Computed values

Q: What does r2SCAN+U+rVV10 give for V(OH)3 (Cc)?
A: The density is 3.27 g/cm³.

Q: What does PBE give for monoclinic LaAsOS₂ (P2₁/c)?
A: The net moment is 0.0 μB/atom.